ScAlSn (Cmcm); r2SCAN meta-GGA; total magnetic moment per atom 0.0 μB/atom
Al2WO6 (P-31m); r2SCAN meta-GGA; formation enthalpy -2.8 eV/atom
Au2TlSb (P-6m2); GGA-PBEsol; logarithmically averaged phonon energy ħω_log 6.0 meV; λ_L (clean limit) 38 nm; clean-limit coherence length 1269 nm; electron–phonon coupling constant times mean square phonon energy 37 meV²
LiMo3Te3I (P-1), spin-restricted; r2SCAN+D4; density 6.83 g/cm^3
Ir3PtB (P3m1); r2SCAN meta-GGA; Fermi velocity (RMS average) 4.94 10⁵ m/s
AsTe (Fm-3m); r2SCAN+rVV10; volume per atom 25 Å³ per atom
TlPb2SbS4 (Cm); r2SCAN meta-GGA; volume per atom 27 Å³ per atom
Ra4PtGa2 (P-3m1); r2SCAN meta-GGA; density 6.48 g/cm^3; energy relative to competing phases 7 meV per atom; crystal binding energy relative to isolated atoms 2.94 eV/atom; total density of states (TDOS) at E_F 0.38 per eV per atom